TiVGaAl (Pmmm, no. 47) was studied in r2SCAN, where its volume equals 14.7 Å³/atom.
Within MACE-MPA-0 (machine-learned potential), Al₄N₃P (P3m1, no. 156) (at 9 GPa) (remark: without LO-TO splitting) is found to have a top optical phonon of 778 cm-1.
Within PBEsol, Ba₂CaSr₃F₆ (C2/m, no. 12) is found to have a bulk modulus of 39 GPa.
ScAu5 (P4/mmm) was studied in PBEsol, where its lowest optical phonon at the zone centre (negative if imaginary) equals 56.25 cm⁻¹, its resistivity from phonons at 300 K (in the basal plane) equals 11.36 μΩ cm, its resistivity from phonons at 300 K (along c) equals 20.51 μΩ cm, its electron-phonon coupling constant λ equals 0.344 and its electrons' mean free path at 300 K equals 10.58 nm.